| Crystal | Symmetry | Case | Functional | Elastic strain energy [meV per atom] | Uniaxial stress (tension positive) [GPa] |
|---|---|---|---|---|---|
| Ga4SbAs3 | P-43m | +3% uniaxial strain along [110], other dimensions held | DFT (PBEsol) | 7.300 | 3.334 |
| Ba$_{2}$CaHf$_{3}$O$_{9}$ | Amm2, No. 38 | +2.4% strain applied along the [100] axis | DFT (PBE) | 6.510 | 5.983 |